Within PBEsol, a neutral Cl vacancy (next to 1 Ag) in Fr2AgAuCl6 (I4/mmm) (30-atom cell) (remark: doubtful) is found to have a net spin moment of the cell of 0.098 μB and a largest spin moment on one atom of 0.034 μB. A neutral V_Pt center in beta-PtO2 (calculated in a cell of 24 atoms) was studied in r²SCAN, where its net spin moment of the cell equals 4 μB and its largest spin moment on one atom equals 0.338 μB. Within WC, Al substituting for Pt in BaPt (P63/mmc) (25% Al) (remark: doubtful) is found to have a net spin moment of the cell of 0.108 μB and a largest spin moment on one atom of 0.008 μB. Within vdW-DF2, a neutral Sn_i center in K2CdSn (Cmcm) (calculated in a cell of 32 atoms) is found to have a net spin moment of the cell of 0.000 μB and a largest spin moment on one atom of 0.000 μB.